* rhombohedral Pb3MgSe2Te2 [R3m, rhombohedral], +1% (10-10) biaxial strain: r2SCAN strain perpendicular to the (10-10) plane -0.861 %